With PET-MAD, harmonic (on a structure that the potential relaxed and DFT didn't), we obtain for (BrCl)(ICl) [Aem2] a frequency of the softest zone-centre optic mode with a machine-learning interatomic potential (negative when imaginary) of -39 cm⁻¹, a highest zone-centre mode wavenumber from an ML force field neglecting LO/TO splitting of 360 cm⁻¹, a MLIP-predicted frequency of the softest cell-doubling mode (negative for an unstable mode) of -38 cm⁻¹, a frequency of the most unstable phonon mode with a machine-learned interatomic potential (negative, or 0 if all modes are stable) of -39 cm⁻¹ and a maximum phonon frequency (machine-learning potential) of 360 cm⁻¹.
With r²SCAN+rVV10, we obtain for As3SeCl [P31m] a formation enthalpy of -0.26 eV/atom.
With HSEsol, we obtain for Sr2AsI [R-3m] a volume of 35.0 Å3/atom.
Calculations on Co3(SeO4)(OH)5 [Cm] with r²SCAN+U yield a volume of 9.6 Å3/atom.
With r²SCAN+D3, we obtain for C5H8O4Se3 [P1] a magnetic moment per atom of 0.00 μB per atom.
With r²SCAN+rVV10, we obtain for Tl3La2Br12Cl3 [R32] a calculated VBM–CBM gap of 2.39 eV.
Calculations on Pa2Re [P6/mmm] with DFT (PBE) yield a formation enthalpy of 0.07 eV/atom.
Calculations on NaSnSb [P63mc] with DFT (PBE) yield a magnetic moment per atom of 0.00 μB per atom.
Calculations on Tl2HgSiSe4 [I-42m] with HSEsol yield a formation enthalpy of -0.46 eV/atom.
Calculations on SrTiTeO6 [P312] with hybrid DFT (HSE06) yield a calculated direct gap E_g^dir of 4.49 eV.
With DFT (PBE), we obtain for SrLaRh [P-3m1] a magnetic moment per atom of 0.00 μB per atom.
With DFT (r2SCAN), we obtain for LuMgPt2 [Fm-3m] a volumetric mass density of 13.67 g/cm^3, a decomposition energy ΔE_d (compound minus competing phases) of 32 meV/atom, a cohesive energy (E_coh) of 5.46 eV/atom and a density of states at the Fermi energy of 0.45 per eV per atom.
With hybrid DFT (HSE06), we obtain for RbScO2 [R-3m] a magnetic moment per atom of 0.00 μB per atom.
With r²SCAN+rVV10, we obtain for AgHgI3 [Cc] a magnetic moment per atom of 0.00 μB per atom.
Calculations on NaMgMnH6 [F-43m] with DFT (r2SCAN) yield a volume of 8.6 Å3/atom.
With DFT (r2SCAN), we obtain for PaIrGe [Pnma] a formation enthalpy of -0.91 eV/atom.
Calculations on BaIn2Se4 [Cccm] with DFT (PBE) yield a formation enthalpy of -1.04 eV/atom.
With hybrid DFT (HSE06), we obtain for TlMnCrO4 [P1] a HSE06 band gap of 1.65 eV.
With hybrid DFT (HSE06), we obtain for kesterite copper zinc silicon sulfide a magnetic moment per atom of 0.00 μB per atom.
With hybrid DFT (HSE06), we obtain for Na2BeP2O7 [C2] a calculated direct gap E_g^dir of 6.87 eV, a volumetric mass density of 2.45 g/cm^3 and a decomposition energy ΔE_d (compound minus competing phases) of 21 meV/atom.
Calculations on potassium pyrovanadate [C2/m] with r²SCAN+U yield a formation enthalpy of -2.30 eV/atom.
With DFT (r2SCAN), we obtain for EuAcBe2Si2 [P63/mmc] a modulus of rigidity of 62.3 GPa and a modulus of elasticity in tension of 144 GPa.
Calculations on SrPbCu2O4 [Imm2] with DFT (r2SCAN) yield a volumetric mass density of 7.46 g/cm^3, a decomposition energy ΔE_d (compound minus competing phases) of 81 meV/atom and a cohesive energy (E_coh) of 4.36 eV/atom.
With r²SCAN+rVV10, we obtain for BaCuScSe3 [Cmcm] a reaction energy for release of solid selenium of 1.20 eV per Se atom and a weight loss as selenium in the first decomposition step of 8.2 %.